crystal, case, method, remark, "A_vdW/A_surface, with A_vdW the area covered by the molecules' van der Waals spheres", diameter of the widest gap between adsorbed molecules [Å], mean vertical distance from the surface to the molecules' topmost atoms [Å]
methylated amorphous SiO₂ with 2.8 Si-CH₃/nm² and 1.4 OH/nm² (model of SiOCH), "full inhibitor layer of phenol (bound by phenol → C6H5O* + H*, opening a bond of the surface), 1.45 nm² cell, 3.4 molecules per nm²", r2SCAN+rVV10, one patch of a glass that a learned potential made; the slab may have a lower form; this layer may not form, 0.90, 1.4, 4.0
clean Mo(110), "inhibitor layer of benzenethiol (bound by PhSH → C6H5* + S* + ½ H2), 1.54 nm² cell, 0.7 molecules per nm²", r2SCAN+rVV10, the first product reacted further; this form may be reached only by further steps, 0.29, 7.3, 2.9
amorphous HfO₂ surface bearing 6.7 OH groups per nm², "inhibitor layer of methanethiol (bound by MeSH + OH* → CH3S* + H2O), 1.19 nm² cell, 0.8 molecules per nm²", r2SCAN+rVV10, one patch of a glass that a learned potential made, 0.15, 10.2, 1.6
bare Co(0001), "inhibitor layer of butanal (bound by butanal → C4H7O* + ½ H2), 1.47 nm² cell, 0.7 molecules per nm²", r2SCAN+rVV10, -, 0.19, 8.9, 5.3
amorphous Al2O3 with 7.2 OH per nm², "inhibitor layer of 1-octanethiol (bound by OctSH + OH* → C8H17S* + H2O), 1.11 nm² cell, 0.9 molecules per nm²", r2SCAN+rVV10, one patch of a glass that a learned potential made; the slab has a lower form, 0.50, 5.4, 3.3
"disordered RuO2 layer on Ru(0001), with 3.8 OH per nm² (a model of ruthenium's native oxide)", "full inhibitor layer of aniline (bound by aniline + OH* → C6H6N* + H2O), 1.57 nm² cell, 3.8 molecules per nm²", r2SCAN+rVV10, one patch of a glass that a learned potential made; sensitive to the site, 0.87, 1.6, 4.5
amorphous TiO2 with 4.1 OH per nm², "inhibitor layer of (dimethylamino)trimethylsilane (bound by SiMe3(NMe2) + H* → SiC3H9* + C2H7N), 1.46 nm² cell, 0.7 molecules per nm²", r2SCAN+rVV10, one patch of a glass that a learned potential made, 0.19, 9.1, 2.7
amorphous Ta₂O₅ surface bearing 4.7 OH groups per nm², "inhibitor layer of acetylacetone (enol) (bound by Hacac + OH* → C5H7O2* + H2O), 1.27 nm² cell, 0.8 molecules per nm²", r2SCAN+rVV10, one patch of a glass that a learned potential made; the slab has a lower form, 0.28, 8.2, 2.4
bare Pt(111), "inhibitor layer of aniline (bound by aniline → aniline*), 1.67 nm² cell, 0.6 molecules per nm²", r2SCAN+rVV10, -, 0.24, 8.6, 2.9
clean Ru(0001), "inhibitor layer of 1-octanethiol (bound by OctSH → C8H17S* + ½ H2), 1.57 nm² cell, 0.6 molecules per nm²", r2SCAN+rVV10, -, 0.33, 7.8, 4.8
bare TiN(100), "inhibitor layer of aniline (bound by aniline → C6H6N* + ½ H2), 1.78 nm² cell, 0.6 molecules per nm²", r2SCAN+rVV10, its electronic state is in doubt, 0.21, 11.3, 3.6
"native oxide of molybdenum, modeled as amorphous MoO₃ with 4.1 OH per nm²", "inhibitor layer of butanethiol (bound by BuSH + OH* → C4H9S* + H2O), 1.46 nm² cell, 0.7 molecules per nm²", r2SCAN+rVV10, one patch of a glass that a learned potential made; this layer may not form, 0.24, 8.5, 3.6
bare W(110), "inhibitor layer of p-toluidine (bound by toluidine → C7H8N* + ½ H2), 1.48 nm² cell, 0.7 molecules per nm²", r2SCAN+rVV10, -, 0.31, 7.2, 2.9
clean Cu(111), "inhibitor layer of butanethiol (bound by BuSH → C4H9S* + ½ H2), 1.48 nm² cell, 0.7 molecules per nm²", r2SCAN+rVV10, -, 0.21, 8.6, 4.5
wurtzite CoO(0001) with 5.7 bridging OH per nm² (a model of cobalt's native oxide), "inhibitor layer of acetylacetone (enol) (bound by Hacac + OH* → C5H7O2* + H2O), 1.40 nm² cell, 0.7 molecules per nm²", r2SCAN+rVV10, -, 0.22, 8.7, 3.5
"a-Si₃N₄ (F: 4.3 nm⁻², NH: 4.3 nm⁻²)", "full inhibitor layer of (dimethylamino)trimethylsilane (bound by SiMe3(NMe2) → SiC3H9* + C2H6N*, opening a bond of the surface), 1.16 nm² cell, 0.9 molecules per nm²", r2SCAN+rVV10, another form might fill its gaps; one patch of a glass that a learned potential made; the slab has a lower form; this layer may not form, 0.42, 6.5, 4.2
bare C54-TiSi2(001), "full inhibitor layer of butylphosphonic acid (bound by BuPO3H2 → PC4H10O3* + H*), 1.57 nm² cell, 3.8 molecules per nm²", r2SCAN+rVV10, sensitive to the site; some protons have moved; the slab has a lower form, 0.98, 0.6, 7.9
"W native oxide, modeled as a-WO₃ with 4.1 OH/nm²", "inhibitor layer of trimethoxy(propyl)silane (bound by Si(nPr)(OMe)3 + H* → SiC5H13O2* + CH4O), 1.46 nm² cell, 0.7 molecules per nm²", r2SCAN+rVV10, one patch of a glass that a learned potential made, 0.31, 7.2, 3.9
"clean NiSi(010) (Pnma setting, b the shortest axis)", "full inhibitor layer of (dimethylamino)trimethylsilane (bound by SiMe3(NMe2) → SiC5H14N* + ½ H2), 1.13 nm² cell, 0.9 molecules per nm²", r2SCAN+rVV10, another form might fill its gaps; the full layer is bonded otherwise than a lone molecule; the slab has a lower form, 0.38, 7.2, 5.2